Simulation summary

| formula | method | segregation energy normalised per defect [eV] |
|---|---|---|
| Cl-doped Ir Σ5(310) grain boundary (substitution at the loose site) | r2SCAN (on a learned potential's structure, mesh ang: 24) | -2.61 |